DFT results

crystal & system & theory & remark & per-cell infrared absorption intensity for light polarized normal to the surface [km/mol] \\
\hline
H-terminated Si(001)-(2×1) & band of the Si-B stretch of BH2 bonded to two Si (mixed with the wag of BH2 bonded to two Si; motion of the slab's own bonds; the higher in wavenumber of 2 such; one mode per cell) at the reacting site after the step BH3(g) + H* → BH2* + H2(g) (at a surface Si atom), lateral cell size 2.4 nm² & PBEsol & not checked against measurements; the product may have lower forms & 0.3 \\
hydroxylated α-cristobalite SiO₂(101) (single silanols, 4.9 OH/nm²) & band of the wag of CH2 bonded to C and N (mixed with the umbrella of CH3 bonded to C; 3 modes per cell) at the reacting site after the step O-H* + Hf(NEtMe)4 → O-Hf(NEtMe)3* + HNEtMe, lateral cell size 1.6 nm² & r²SCAN+rVV10 & not checked against measurements; the product may have lower forms & 2.8 \\